| Crystal | Space group | Functional | Result |
|---|---|---|---|
| PbFeO(BO3) | Pnma | r²SCAN | formation enthalpy -1.91 eV per atom |
| AgCuCl$_{2}$ | R$\bar{3}$m | r²SCAN | formation enthalpy -0.54 eV per atom |
| NbTe$_{3}$ | Cmcm | rev-vdW-DF2 | magnetic moment 0.00 μB/atom |
| CsTlSn$_{2}$Po$_{6}$ | P1 | r²SCAN | formation enthalpy -0.29 eV per atom |